Compound	Symmetry	Case	Functional	Result
Sc$_{5}$SeO$_{4}$	#166	-	DFT-r2SCAN	elastic stiffness constant C$_{33}$ 249.8 GPa; elastic stiffness constant C$_{44}$ 97.76 GPa; ν (Hill average) 0.259; longitudinal wave speed c$_{L}$ in a polycrystal 7.521 km/s; polycrystalline shear wave velocity 4.287 km/s; θ$_{D}$ from the mean sound velocity 609.0 K
CaLa2PbO6	R-3	-	DFT-HSE06	elastic stiffness constant C$_{33}$ 124.8 GPa; elastic stiffness constant C$_{44}$ 40.53 GPa; ν (Hill average) 0.268; longitudinal wave speed c$_{L}$ in a polycrystal 4.849 km/s; polycrystalline shear wave velocity 2.730 km/s; θ$_{D}$ from the mean sound velocity 362.8 K
H$_{4}$GeNCl$_{3}$	#146	-	r2SCAN+rVV10	elastic stiffness constant C$_{33}$ 11.06 GPa; elastic stiffness constant C$_{44}$ 10.32 GPa; ν (Hill average) 0.278
PbNi$_{5}$Ge	#123	cell parameters taken from Pt$_{5}$PbGe	HSEsol	elastic stiffness constant C$_{33}$ 51.87 GPa; elastic stiffness constant C$_{44}$ 25.06 GPa; ν (Hill average) 0.168; longitudinal wave speed c$_{L}$ in a polycrystal 2.782 km/s; polycrystalline shear wave velocity 1.758 km/s; θ$_{D}$ from the mean sound velocity 227.1 K
Hf2PtS6	R-3	on the lattice of Hf2PtSe6	r2SCAN+D3(BJ)	elastic stiffness constant C$_{33}$ 4.99 GPa; elastic stiffness constant C$_{44}$ 4.24 GPa; ν (Hill average) 0.156
Ru$_{3}$Ti$_{5}$	#123	-	DFT-r2SCAN	elastic stiffness constant C$_{33}$ 311.8 GPa; elastic stiffness constant C$_{44}$ 85.80 GPa; ν (Hill average) 0.279; longitudinal wave speed c$_{L}$ in a polycrystal 6.493 km/s; polycrystalline shear wave velocity 3.597 km/s; θ$_{D}$ from the mean sound velocity 484.3 K
ScYSe	#129	cell parameters taken from YScTe	DFT-PBEsol	elastic stiffness constant C$_{33}$ 76.30 GPa; elastic stiffness constant C$_{44}$ 33.32 GPa; ν (Hill average) 0.215; longitudinal wave speed c$_{L}$ in a polycrystal 3.943 km/s; polycrystalline shear wave velocity 2.375 km/s; θ$_{D}$ from the mean sound velocity 270.5 K
Al$_{3}$Ni$_{3}$Si	#166	-	DFT-HSE06	elastic stiffness constant C$_{33}$ 287.4 GPa; elastic stiffness constant C$_{44}$ 79.58 GPa; ν (Hill average) 0.269; longitudinal wave speed c$_{L}$ in a polycrystal 7.192 km/s; polycrystalline shear wave velocity 4.043 km/s; θ$_{D}$ from the mean sound velocity 573.6 K